Computed values

Scandium incorporated on the germanium sublattice in rutile germanium dioxide in P42/mnm, no. 136 (charge 0, spin 1/2, about Cs symmetry, nucleus: Ge with 6 O at 1.88 to 1.91 Å, 4.32 Å from the atom with the most spin, mean of 2 alike) was studied in r2SCAN on HSE06 geometries, where its e²qQ/h of ⁷³Ge equals 15.6 MHz and its site spin magnetisation (Voronoi-cell integration) equals -0.001 electrons.